First-principles data

A (100)-oriented surface of MgPd5Zn2 in I4/mmm, tetragonal (10.2 Å thick layer) was studied in HSE06, where its calculated band gap equals 0.00 eV. A (100)-oriented surface of CoAl3 in P4_2/mnm, tetragonal (9.3 Å thick layer) was studied in PBEsol, where its calculated band gap equals 0.00 eV. Within HSE06, CdO in P6_3/m, hexagonal is found to have a calculated band gap of 1.49 eV. As measured, CdO (Fm-3m) has an optical gap of 2.5 eV (direct). A film with its surfaces parallel to the (010) planes of Nb3MoRu2 (thickness ≈ 13 Å, indexed as {110} in the underlying cubic cell, Rh substituted for the outermost Ru) was studied in HISS, where its calculated band gap equals 0.00 eV. Within HLE17, a (10-10)-oriented surface of GaAl5 in P-3m1, trigonal (4.9 Å thick layer) is found to have a calculated band gap of 0.00 eV. Within HSE06, the (100) surface of Cs2SnCl4Br2 in I4/mmm (7.5 Å film) is found to have a calculated band gap of 3.77 eV. The (001) surface of Y4CoPd in C2/c (7.6 Å film) was studied in HSE06, where its calculated band gap equals 0.00 eV. A (110)-oriented surface of KSrRhH6 in F-43m, cubic (5.4 Å thick layer) was studied in HSE06, where its calculated band gap equals 4.53 eV.